| Crystal | System | Theory | Remark | Average ion-clamped dielectric constant ε∞ |
|---|---|---|---|---|
| t-phase (P42/nmc) HfO2 with Al dopants on 6.25% of cation sites and both compensating (1.56%) and uncompensated (3.12%) vacancies on the O sublattice | stress-free, one quasi-random Hf30Al2O61 cell | LDA | not checked against measurements; the tetragonal cell is distorted, and is tetragonal only on average | 5.46 |
| P42/nmc-phase ZrO2 whose cation sites are 12.5% Sc and whose anion sites are 6.25% F | stress-free, one quasi-random Zr28Sc4O60F4 cell | HSE06 | not checked against measurements; the tetragonal cell is distorted, and is tetragonal only on average | 4.50 |